Computed values

Nb2V2WMo in C2/m was studied in GGA-PBE, where its mean distance from the Nb site to its 16 nearest neighbours equals 3.068 Å.